Simulation summary

RPA+ on r2SCAN's orbitals run on θ-Al₂O₃, interstitial Zn diffusion, q = 0 (remark: this method missed its lab check) finished: E_mig for diffusion along [0 1 0] = 0.56 eV
CCSD(T) embedded in RPA+ run on β-Si₃N₄, interstitial B diffusion, q = +1 (remark: this method missed its lab check) finished: E_mig for diffusion along [0 0 1] = 1.01 eV
r2SCAN run on monoclinic HfO₂ (P2₁/c), interstitial He diffusion, q = 0 finished: migration barrier in the (1 0 0) plane = 1.74 eV, upper limit of the migration energy for three-dimensional diffusion = 3.32 eV
RPA+ on HSE06's orbitals run on zircon-type ZrSiO₄, interstitial Cu diffusion, q = +1 (remark: this method missed its lab check) finished: E_mig for diffusion along [0 0 1] = 0.05 eV